Simulation summary

At the LAK on r²SCAN geometries level, an O atom (bonded to 2 Ga and 1 Zn; 2.75 Å from the defect) at interstitial H (charge -1; as H on metal; nearest metals Ga at 1.6 Å, Zn at 2.1 Å, Ga at 2.6 Å, Zn at 2.7 Å and Ga at 3.1 Å) in amorphous mixed oxide of indium, gallium and zinc in the atomic proportions 1:1:2 (remark: such values missed their lab check; a learned potential made the glass; usually not the lowest form at this charge) shows a nuclear quadrupole coupling constant C_Q of ¹⁷O of 4.81 MHz.
According to HSE06 on r²SCAN geometries, an O atom (bonded to 2 Ga and 1 Zn; 3.10 Å from the defect) at an O vacancy (charge +2; the missing O was bonded to 3 Ga; nearest metals Ga at 1.9 Å, Ga at 1.9 Å, Ga at 2.4 Å, Zn at 2.7 Å and Zn at 3.1 Å) in amorphous mixed oxide of indium, gallium and zinc in the atomic proportions 1:3:2 (remark: such values missed their lab check; a learned potential made the glass) has a nuclear quadrupole coupling constant C_Q of ¹⁷O of 5.08 MHz.
According to HSE06 on r²SCAN geometries, an O atom (bonded to 2 Ga and 1 Zn; 3.76 Å from the defect) at an O vacancy (charge 0; the missing O was bonded to 1 Ga and 3 Zn; nearest metals Zn at 1.7 Å, Ga at 1.8 Å, Zn at 2.2 Å, Zn at 3.3 Å and Zn at 3.5 Å) in a-InGaZnO₄ (low density, 5.53 g/cc) (remark: such values missed their lab check; a learned potential made the glass) has a nuclear quadrupole coupling constant C_Q of ¹⁷O of 5.76 MHz.
At the r²SCAN level, an O atom (bonded to 1 In and 3 Zn; to 1 In and 2 Zn without the defect; 3.60 Å from the defect) at an O vacancy holding one H (charge -1; as H on metal; the missing O was bonded to 3 In and 1 Zn; nearest metals Zn at 1.8 Å, In at 2.2 Å, In at 2.7 Å, In at 2.8 Å and In at 3.4 Å) in amorphous mixed oxide of indium, gallium and zinc in the atomic proportions 2:1:1 (remark: such values missed their lab check; a learned potential made the glass; it may ionize in a larger cell; metals trap two of the electrons, and in HSE06 such forms are almost never as stable as charge +1) shows a nuclear quadrupole coupling constant C_Q of ¹⁷O of -2.52 MHz and a η_Q of 0.83.
According to LAK on r²SCAN geometries, an O atom (bonded to 2 In and 1 Ga; 3.82 Å from the defect) at interstitial H (charge -1; as a hydroxyl; nearest metals Ga at 2.5 Å, Ga at 2.5 Å, Ga at 2.5 Å, In at 2.5 Å and Ga at 3.1 Å) in amorphous ternary oxide containing indium and gallium in a mole ratio of 1 to 1 (remark: such values missed their lab check; a learned potential made the glass; metals trap two of the electrons, and in HSE06 such forms are almost never as stable as charge +1; includes a lasting rearrangement of the glass) has a nuclear quadrupole coupling constant C_Q of ¹⁷O of 5.50 MHz.
At the r²SCAN level, an O atom (bonded to 3 In and 1 Zn; 2.75 Å from the defect) at interstitial H (charge +1; as a hydroxyl; nearest metals Zn at 2.5 Å, Ga at 2.5 Å, In at 2.6 Å, In at 2.8 Å and In at 2.9 Å) in amorphous mixed oxide of indium, gallium and zinc in the atomic proportions 3:1:2 (remark: such values missed their lab check; a learned potential made the glass) shows a nuclear quadrupole coupling constant C_Q of ¹⁷O of 3.57 MHz and a η_Q of 0.30.
At the HSE06 on r²SCAN geometries level, an O atom (bonded to 2 In and 1 Ga; 2.83 Å from the defect) at an O vacancy holding one H (charge +1; as H on metal; the missing O was bonded to 2 In, 1 Ga and 1 Zn; nearest metals Ga at 1.9 Å, In at 2.4 Å, In at 2.5 Å, Zn at 2.6 Å and In at 3.4 Å) in amorphous mixed oxide of indium, gallium and zinc in the atomic proportions 3:1:1 (remark: such values missed their lab check; a learned potential made the glass) shows a nuclear quadrupole coupling constant C_Q of ¹⁷O of 3.95 MHz.
At the LAK on r²SCAN geometries level, an O atom (bonded to 1 Ga and 3 Zn; 2.85 Å from the defect) at an O vacancy holding one H (charge -1; as H on metal; the missing O was bonded to 1 Ga and 2 Zn; nearest metals Zn at 1.6 Å, Zn at 1.7 Å, Zn at 2.1 Å, Zn at 2.2 Å and Zn at 3.3 Å) in amorphous mixed oxide of indium, gallium and zinc in the atomic proportions 1:1:4 (remark: such values missed their lab check; a learned potential made the glass; it may ionize in a larger cell; metals trap two of the electrons, and in HSE06 such forms are almost never as stable as charge +1; includes a lasting rearrangement of the glass) shows a nuclear quadrupole coupling constant C_Q of ¹⁷O of 2.28 MHz.
According to LAK on r²SCAN geometries, an O atom (bonded to 1 In, 1 Ga and 1 Zn; 2.54 Å from the defect) at interstitial H (charge -1; as H on metal; nearest metals Ga at 1.6 Å, Zn at 1.7 Å, Ga at 2.5 Å, Ga at 3.0 Å and In at 3.0 Å) in amorphous mixed oxide of indium, gallium and zinc in the atomic proportions 2:3:1 (remark: such values missed their lab check; a learned potential made the glass; usually not the lowest form at this charge; includes a lasting rearrangement of the glass) has a nuclear quadrupole coupling constant C_Q of ¹⁷O of 4.55 MHz.
At the HSE06 on r²SCAN geometries level, an O atom (bonded to 2 In and 1 Ga; 2.77 Å from the defect) at interstitial H (charge -1; as H on metal; nearest metals In at 1.8 Å, In at 2.2 Å, Ga at 2.3 Å, In at 2.6 Å and Ga at 3.5 Å) in amorphous ternary oxide containing indium and gallium in a mole ratio of 2 to 1 (remark: such values missed their lab check; a learned potential made the glass; usually not the lowest form at this charge; the sign means little, as η is near 1) shows a nuclear quadrupole coupling constant C_Q of ¹⁷O of -3.51 MHz.
At the LAK on r²SCAN geometries level, an O atom (bonded to 3 Ga; 3.54 Å from the defect) (the lower in coupling of 2 such) at interstitial H (charge +1; as a hydroxyl; nearest metals Ga at 2.4 Å, Ga at 2.5 Å, Ga at 2.8 Å, Ga at 3.3 Å and Ga at 3.3 Å) in Ga₂O₃ in the amorphous state (remark: such values missed their lab check; a learned potential made the glass; includes a lasting rearrangement of the glass) shows a nuclear quadrupole coupling constant C_Q of ¹⁷O of 3.30 MHz.
According to LAK on r²SCAN geometries, an O atom (bonded to 1 In and 2 Ga; to 1 In, 2 Ga and 1 Zn without the defect; 3.16 Å from the defect) at interstitial H (charge -1; as a hydroxyl; nearest metals Zn at 2.5 Å, Ga at 2.5 Å, In at 2.7 Å, In at 2.8 Å and Ga at 3.0 Å) in amorphous mixed oxide of indium, gallium and zinc in the atomic proportions 3:2:1 (remark: such values missed their lab check; a learned potential made the glass; metals trap two of the electrons, and in HSE06 such forms are almost never as stable as charge +1) has a nuclear quadrupole coupling constant C_Q of ¹⁷O of 4.95 MHz.